Simulation summary

HSE12 predicts that the (100) surface of InAl4PSb4 (I-4) (4.8 Å film) (remark: doubtful) has a conduction band minimum below the vacuum level of 4.99 eV.